Simulation summary

Task: estimate the sX-LDA result for the point defect S_Pt× in PtSTe [P21/m] (24-atom simulation cell).
Answer: electronic density of states near the Fermi level (within about 0.4 eV) 0.247 states/eV per atom